DFT results

Q: What does ωB97M-V//r2SCAN+rVV10 give for the reaction O-[C3H9Si]* + ZrCl4 → O-ZrCl3* + [C3H9Si]Cl at a full inhibitor layer of (dimethylamino)trimethylsilane (bound by SiMe3(NMe2) + H* → SiC3H9* + C2H7N; 2.5 per nm²), less one molecule per cell, on amorphous HfO2 with 6.7 OH per nm² (1.19 nm² cell) (remark: not checked against measurements; one patch of a glass that a learned potential made)?
A: The transition-state level, with the zero of energy at the separated reactants is -0.15 eV, the activation barrier from the adsorbed state is 2.29 eV, the ΔE_rxn (separated reactants → adsorbed products) is -1.17 eV and the ΔE_rxn (separated reactants → separated products) is -0.63 eV.

Q: What does rev-vdW-DF2//r2SCAN+rVV10 give for the reaction Mo(CO)6 → Mo(CO)5* + CO* at a full inhibitor layer of aniline (bound by aniline → C6H6N* + ½ H2; 2.7 per nm²) on clean tungsten (110) surface (1.48 nm² cell) (remark: not checked against measurements; the top may be a constrained point on the way into the layer)?
A: The transition-state level, with the zero of energy at the separated reactants is 0.09 eV and the shift of the transition-state energy by the inhibitor, inhibited less uninhibited surface, each at its best site is 4.93 eV.

Task: estimate the rev-vdW-DF2//r2SCAN+rVV10 result for the reaction [C4H7O2]* + Hf(NMe2)4 → NMe2* + [C4H7O2]Hf(NMe2)3* (Hf(NMe2)4 = tetrakis(dimethylamido)hafnium) at a full inhibitor layer of butanoic acid (bound by nPrCOOH → C4H7O2* + ½ H2; 6.1 per nm²) on clean copper (111) surface (1.48 nm² cell) (remark: not checked against measurements; a surface atom is drawn up, over an unknown barrier; from a constrained structure, not a true saddle).
Answer: transition-state level, with the zero of energy at the separated reactants 3.24 eV and activation barrier from the adsorbed state 3.75 eV

Task: estimate the r2SCAN+rVV10 result for the reaction Ru(EtCp)(NC4H4) → C11H12NRu* + H* (by C-H scission, with the H going to the surface's N; Ru(EtCp)(NC4H4) = (ethylcyclopentadienyl)(pyrrolyl)ruthenium) on clean TiN(100) (1.16 nm² cell) (remark: this method missed its lab check on barriers; crowded by its periodic images).
Answer: transition-state level, with the zero of energy at the separated reactants -0.65 eV

Q: What does optB88-vdW//r2SCAN+rVV10 give for the reaction Hf(MeCp)2Me2 → C14H19Hf* + H* (by C-H scission; Hf(MeCp)2Me2 = dimethylbis(methylcyclopentadienyl)hafnium) at a full inhibitor layer of butanethiol (bound by BuSH → C4H9S* + ½ H2; 5.7 per nm²), less one molecule per cell, on clean ruthenium (0001) surface (1.57 nm² cell) (remark: not checked against measurements)?
A: The transition-state level, with the zero of energy at the separated reactants is 1.24 eV, the activation barrier from the adsorbed state is 2.18 eV, the shift of the transition-state energy by the inhibitor, inhibited less uninhibited surface, each at its best site is 2.91 eV and the ΔE_rxn (separated reactants → adsorbed products) is 0.52 eV.